Calculations on CsEr6CI12 in R-3 with r2SCAN+rVV10 yield an incompressibility of 23 GPa.
Calculations on Mo2Si4O7(PO4)4 in P-1 with r2SCAN+U yield an incompressibility of 32 GPa.
With r2SCAN, we obtain for Au8Sb in I4/mmm an incompressibility of 135 GPa.
With r2SCAN, we obtain for CaNiIrSi2 in I-4m2 an incompressibility of 127 GPa.
With r2SCAN+rVV10, we obtain for KAl2Br7 in P21/c an incompressibility of 11 GPa.
With r2SCAN+rVV10, we obtain for Y2ZnBi4 in P-4m2 an incompressibility of 61 GPa.
Calculations on AgBiPdS3 in P212121 with r2SCAN yield an incompressibility of 36 GPa.
With r2SCAN+rVV10, we obtain for ordered Sr0.2Ca0.8Te in I4/mmm an incompressibility of 40 GPa.
Calculations on Sr5MgGa4 in P4/mmm with r2SCAN yield an incompressibility of 30 GPa.
With r2SCAN+U, we obtain for Mg2MnSnO6 in R3 an incompressibility of 189 GPa.
With r2SCAN+U, we obtain for ScWF6 in R-3 an incompressibility of 12 GPa.
Calculations on Y3Mg3Cu2Au in P-62m with r2SCAN yield an incompressibility of 67 GPa.
Calculations on Ru2TaSi in I4/mmm with r2SCAN yield an incompressibility of 275 GPa.
Calculations on Mg3VO4 in P2/c with r2SCAN+U yield an incompressibility of 171 GPa.
With r2SCAN, we obtain for Ti2Ge in P4/nmm an incompressibility of 130 GPa.
Calculations on InSnSe2 in R-3m with r2SCAN+rVV10 yield an incompressibility of 58 GPa.